Simulation summary

* InBPSb [#156]: PET-MAD-S 1.6 (machine-learned potential) lowest Γ-point phonon frequency excluding acoustic modes (imaginary reported as negative) 67.33 cm^-1
* δ-titanium hydride [#225], external pressure of 6 GPa: PBEsol lowest Γ-point phonon frequency excluding acoustic modes (imaginary reported as negative) 1220 cm^-1